DFT results

cubic yttria in Ia$\bar{3}$, #206, Bi dopant on an Y site (BiY), charge 0, on the Y site with 6 O at 2.28 Å / DFT (r2SCAN) (remark: such values missed their lab check) / initial-state O 1s core-level shift (CLS) in binding energy vs. pristine bulk, mean over 6 atoms 2.4 Å from the defect centre 0.20 eV
monoclinic zirconium dioxide, Sr-Ta pair (SrZr–TaZr), charge -1 / DFT (r2SCAN) (remark: such values missed their lab check) / initial-state ΔBE(O 1s) vs. defect-free crystal (single atom at r = 5.8 Å from defect center) -0.33 eV